At the HSE06+D3 level, monoclinic Sc₈Se₆Te₅S (space group Pm) shows a Sc₄Se₃Te₃–Sc₄Se₃S₃ mixing energy (R3̄m endmembers as reference) of 3.312 meV per atom.